| formula | space group | theory | result |
|---|---|---|---|
| Bi₂PtSr | Cmcm, No. 63 | r²SCAN+rVV10 | electron occupation of the 5d subshell per platinum atom 9.1; EF-referenced center of mass of the occupied Pt 5d partial DOS -3.46 eV; electron occupation of the 6s subshell per bismuth atom 1.8; EF-referenced center of mass of the occupied Bi 6s partial DOS -11.32 eV; electron occupation of the 6p subshell per bismuth atom 3.7; EF-referenced center of mass of the occupied Bi 6p partial DOS -3.17 eV |
| AlCu₆Si | Pmm2, No. 25 | r²SCAN | average Cu Bader charge -0.28 e; average Al Bader charge 1.64 e; average Si Bader charge 0.05 e |